DFT results

* CaMgGe2O6 (C2/c), (010) surface, ending in MgO2 over CaO2, from the bulk band edges: r²SCAN EA 3.24 eV
* CrAsS4 (C2/m), (31-3) surface, ending in S (out of CrAsS4) over CrAsS3 (out of CrAsS4) and CrAsS4, from the bulk band edges: r²SCAN+rVV10 EA 5.46 eV
* Bi₂InCrO₆ (P2₁/c, #14), (010) slab, top layer O, then O and BiO, from the bulk band edges: HSE06 EA 3.20 eV
* cubic perovskite caesium germanium bromide, (111) slab, top layer half a plane of Ge, then CsBr₃, from the bulk band edges: HSE06 EA 3.30 eV
* SrMgF4 (Cmc21), (100) surface, ending in SrMgF4 over SrMgF4, from the bulk band edges: HSE06 EA -0.17 eV
* Ba3Bi2O6 (I4/mmm), (100) surface, ending in Ba3Bi2O6 over Ba3Bi2O6, from the bulk band edges: r²SCAN EA 1.24 eV
* Ba₃Bi₂(PO₄)₄ (C2/c, #15), (100) slab, top layer Ba, then O, from the bulk band edges: HSE06 EA 1.17 eV
* BaY₂NiO₅ (Immm, #71), (011) slab, top layer half a plane of Ba, then O, from the bulk band edges: r²SCAN+U EA 0.29 eV
* Al2BiSb (I-42d), (110) surface, ending in Al2BiSb over Al2BiSb, from the bulk band edges: r²SCAN+rVV10 EA 3.67 eV
* rock salt manganese(II) selenide, (311) slab, top layer half a plane of Se, then Mn, from the bulk band edges: r²SCAN EA 3.69 eV
* Zn₃SeS₂ (Cc, #9), (010) slab, top layer Zn₂SeS, then Zn₂S₂, from the bulk band edges: r²SCAN EA 3.78 eV
* Ba₂NiTeO₆ (R3̄m, #166), (101̄4) slab, top layer half a plane of Ba, then O, from the bulk band edges: HSE06 EA 1.01 eV